First-principles data

With r2SCAN+U, we obtain for KBa4U3O12 (potassium barium uranium oxide) [Im-3m] a volume per atom of 18 A^3/atom.

Calculations on the Ti-Nb-Mo compound Ti4Nb2Mo [P-1] with r²SCAN yield a magnitude of e²qQ/h at the Mo site of 3.32 MHz and a highest pure quadrupole resonance frequency of molybdenum of 0.906 MHz.

With r²SCAN, we obtain for K3AgCd2F9 (potassium silver cadmium fluoride) [P-3m1] a calculated Eg (insulating spin channel) of 3.36 eV.

With r²SCAN, we obtain for La2Pt4GaSb3 (lanthanum platinum gallium antimonide) [P-4m2] a N(EF) including spin-orbit coupling of 0.38 per eV per atom.

Calculations on K2SrSnCl6 (potassium strontium tin chloride) [R3] with r2SCAN+rVV10 shifted to the HSE06 gap yield a direct absorption edge (α = 1 μm⁻¹) of 4.66 eV, a calculated onset–gap separation (E_onset − E_gap) of 0.01 eV, a direct absorption edge (α = 10 μm⁻¹) of 4.83 eV, a direct-transition absorption coefficient α(589 nm) of 0.00 per μm and a maximum theoretical PV efficiency for a 0.5-micrometer-thick absorber (direct absorption only) of 0.0 %.

With HSE06, we obtain for BrCaCrO2 [C2/m] a calculated Eg (direct) of 4.00 eV.

Calculations on the 121Sb Mössbauer spectrum of CuNa2S3Sb [P2_1/c] with r²SCAN yield a Sb isomer shift relative to InSb of -2.39 mm/s, an eQV_zz(Sb) of 11.09 mm/s, a Vzz at the Sb nucleus of -25.3 ×10²¹ V/m² and a (Vxx − Vyy)/Vzz at the Sb site of 0.17.

With r²SCAN, we obtain for SrTmCuSe3 [Cmcm] a 5d-projected electron count per Tm site in the occupied bands of 1.9, a 3d-projected electron count per Cu site in the occupied bands of 9.8, a centroid of the occupied Cu 3d PDOS (E_VBM = 0) of -1.94 eV, a 4p-projected electron count per Se site in the occupied bands of 5.0 and a centroid of the occupied Se 4p PDOS (E_VBM = 0) of -2.89 eV.

Calculations on mullite-type Bi2Fe2Ga2O9 with r2SCAN+U yield a me* (DOS) of 7.1 m₀, a NC (300 K) of 4.7e+20 cm⁻³, a CB1–CB2 separation within the CBM spin channel of 0.16 eV, a mh* of 2.0 m₀, a hole DOS effective mass of 7.2 m₀ and a VB effective density of states at 300 K of 4.8e+20 cm⁻³.

With r2SCAN+rVV10, we obtain for Ce3Cl3Si [Pm-3m] a NN Ce–Cl separation of 2.92 Å and a NN Ce–Si separation of 2.92 Å.

With r²SCAN, we obtain for the La-In-Al compound La11In9Al4 [Cmmm] an electronic DOS at the Fermi energy of 0.56 per eV per atom.

Calculations on CIr2La2Si2 [C2/m] with r²SCAN yield a Vzz at the La nucleus of 7.28 ×10²¹ V/m², a (Vxx − Vyy)/Vzz at the La site of 0.20, a magnitude of e²qQ/h at the La site of 36.3 MHz, a highest pure quadrupole resonance frequency of lanthanum of 7.74 MHz, a Vzz at the Si nucleus of 4.01 ×10²¹ V/m² and a (Vxx − Vyy)/Vzz at the Si site of 0.50.